Au3Rb5O2 (Pbam, #55), (100) face, 11.0 Å thick; HSE06; mean distance to the nearest neighbour 2.690 Å; distance between the film's outermost nuclei 10.77 Å; shortest distance between two atoms 1.951 Å
zinc-blende InSb (F-43m, #216), Ti_In defect, site fraction 1/16; WC (remark: doubtful); substitution energy 0.90 eV
AgRuSc2C (P4/mmm, #123), Fe_Ru defect, site fraction 1/6; HSE06; density of states within about 0.4 eV of the Fermi level 0.390 states/eV per atom; spin polarisation near the Fermi level -4.34 %; net spin moment of the cell 1.516 μB; largest spin moment on one atom 2.420 μB
Ir4Ti4Zr5 (I4/m, #87); HSE06 (remark: doubtful: it includes the strain energy of another functional's geometry); formation energy -0.76 eV per atom
InAg2Ca, (10-10) slab, slab thickness of about 8 Å, surface indexed in the ordered cell; HSE06; work function 3.34 eV
Ir4TiSc3 (P4/mmm, #123), (110) face, 8.7 Å thick; HISS; calculated band gap 0.00 eV
Nb3Ir (Pm-3n); LDA; density of states within about 0.4 eV of the Fermi level 0.778 states/eV per atom
ZnSnO2 (P-1, #2); LDA; calculated band gap 1.46 eV